An In atom (bonded to 5 O; 3.48 Å from the defect) at interstitial H (charge -1; as a hydroxyl; nearest metals Zn at 2.4 Å, Zn at 2.5 Å, In at 2.6 Å, Zn at 3.0 Å and Ga at 3.4 Å) in amorphous InGaZnO4 was studied in LAK on r2SCAN geometries (remark: such values missed their lab check, which had only other elements; a learned potential made the glass; metals trap two of the electrons, and in HSE06 such forms are almost never as stable as charge +1), where its ¹¹⁵In nuclear quadrupole coupling constant (C_Q) equals 203 MHz.